First-principles data

orthorhombic Tb₃FeNi₂C₃ (Cccm, #66) / r2SCAN / atomic volume 15.4 Å³/atom
tetragonal HfNb₃Fe₃RuAl₁₆ (P4mm, #99) / r2SCAN / atomic volume 15.0 Å³/atom
GaNbWS5 (P1) / r2SCAN+rVV10 / atomic volume 19.5 Å³/atom
monoclinic AlSiO₂N (Cc, #9) / r2SCAN / atomic volume 10.1 Å³/atom